First-principles data

- cubic ZnSe, missing zinc atom (v_Zn), charge -2, atom: Se with 3 Zn at 2.38 Å, 2.3 Å from the defect: r2SCAN ΔSCF (remark: such values missed their lab check, which had only other elements) core-level Se 3d binding-energy shift (relative to the perfect crystal) -1.35 eV, initial-state part of the Se 3d shift (relative to the perfect crystal) -1.38 eV, final-state (screening) part of the Se 3d shift (relative to the perfect crystal) 0.03 eV
- ZB InP, carbon–selenium defect pair (C_P–Se_P), charge 0, atom: Se with 4 In at 2.71 to 2.80 Å, part of the defect: HSE06 ΔSCF on r2SCAN geometries (remark: such values missed their lab check, which had only other elements; one k-point can split like atoms by about 0.3 eV) core-level Se 3d binding-energy shift (relative to Se on P's site at charge +1) -0.33 eV